Calculated properties

Ga$_{3}$Pd$_{2}$La(0001) slab (No. 191), terminated by a half layer of Ga, with LaPd$_{2}$ beneath | r2SCAN | surface energy 1.48 J/m²